Calculated properties

[DFT (r2SCAN)] KPrF4 (space group Pnma): specific heat at constant volume at 298 K = 0.523 J/(g K)
[DFT (r2SCAN)] BaZnV2O7 (barium zinc pyrovanadate) (space group P2_1/c): specific heat at constant volume at 298 K = 0.494 J/(g K)
[DFT (r2SCAN)] MgCdSi2P4 (space group I-4): specific heat at constant volume at 298 K = 0.528 J/(g K)
[r2SCAN+U] Ba3CrSn2O9 (space group C2/m): specific heat at constant volume at 298 K = 0.364 J/(g K)
[DFT (r2SCAN)] Sc2(SeO3)(SeO4)(TeO3) (space group P21/c): specific heat at constant volume at 298 K = 0.519 J/(g K)
[DFT (r2SCAN)] Ba2CaB2S6 (space group C2/m): specific heat at constant volume at 298 K = 0.435 J/(g K)
[r2SCAN+rVV10] Zn(NO3)2·2H2O (space group P2_1/c): specific heat at constant volume at 298 K = 0.920 J/(g K)
[r2SCAN+U] CaVSi2O6 (space group C2/c): specific heat at constant volume at 298 K = 0.687 J/(g K)
[r2SCAN+rVV10] RbSmS2 (space group R-3m): specific heat at constant volume at 298 K = 0.315 J/(g K)
[DFT (r2SCAN)] Ca5Si2N6 (space group C2/m): specific heat at constant volume at 298 K = 0.700 J/(g K)
[r2SCAN+U] CaCoFeF6 (space group P4_2nm): specific heat at constant volume at 298 K = 0.724 J/(g K)
[DFT (r2SCAN)] Zn2OS (space group I-42d): specific heat at constant volume at 298 K = 0.478 J/(g K)
[DFT (r2SCAN)] AgAuAl2O4 (space group P-6m2): specific heat at constant volume at 298 K = 0.346 J/(g K)
[DFT (r2SCAN)] ZnGa2S4 (zinc thiogallate) (space group P-42m): specific heat at constant volume at 298 K = 0.466 J/(g K)
[DFT (r2SCAN)] SrSi(BO3)2 (space group R-3): specific heat at constant volume at 298 K = 0.624 J/(g K)
[r2SCAN+U] ScV2O6 (space group Cm): specific heat at constant volume at 298 K = 0.672 J/(g K)